First-principles data

Q: What does DD-PBE0 on HSE06 geometries give for Hg on Zr's site in monoclinic ZrO2 (P21/c) (charge -1, spin 1/2, about C1 symmetry) (remark: this charge is never the stable one)?
A: The combined contribution of all mercury atoms to the net spin magnetisation is 0.20 electrons, the combined contribution of all oxygen atoms to the net spin magnetisation is 0.82 electrons and the combined contribution of all zirconium atoms to the net spin magnetisation is -0.01 electrons.